DFT results

Calculations on La substituting for Ba in BaAg2Sb2 [Cmme] (1 in 6) with HSE06 yield a substitution energy E_sub of -0.04 eV.
Calculations on V_{Ru}^0 (next to 3 Pt and 9 Ru) in Ru5Pt [P-62m] (Ru-rich case, periodic cell with 36 atoms) with r²SCAN+SOC yield a formation energy E_f of 2.38 eV.
Calculations on Cu substituting for Si in reidite (ZrSiO4) [I41/a] (1 in 4) with r2SCAN yield a net spin magnetic moment per cell of 1 μB and a maximum spin magnetic moment on a single atom of 0.397 μB.
Calculations on Nb4ZnC2P [P-6m2] with r2SCAN yield a density of states N(E) averaged over approximately EF ± 0.4 eV of 0.315 states/eV per atom.